DFT results

La<sub>11</sub>Pt<sub>4</sub>In<sub>9</sub> (Cmmm, no. 65) by r²SCAN => 5s orbital population per In atom (occupied states) 1.2, In 5s-band center vs. E<sub>F</sub> (occupied states) -5.42 eV, 5p orbital population per In atom (occupied states) 2.0, In 5p-band center vs. E<sub>F</sub> (occupied states) -1.68 eV
YCd<sub>4</sub>O(BO<sub>3</sub>)<sub>3</sub> (Cm, no. 8) by r²SCAN + SOC => r2SCAN-calculated gap including spin-orbit effects 2.66 eV